First-principles data

Task: estimate the HSE06 result for AgCuF<sub>6</sub> (space group P312).
Answer: bulk modulus 74 GPa